Within RPA@r²SCAN, CaSnSeO6 (space group P312) is found to have an enthalpy of formation of -1.74 eV/atom.